First-principles data

gaseous [(LiH)2]⁻, doublet, rearranged, anion of: lithium hydride dimer / ωB97X-D3(BJ) (remark: the ion is at best metastable) / Li-Li distance 3.378 Å / shortest Li-H distance 1.673 Å
gaseous [LiBr]2, name: lithium bromide dimer / ωB97X-D3(BJ) / Li-Li distance 2.641 Å / shortest Li-Br distance 2.332 Å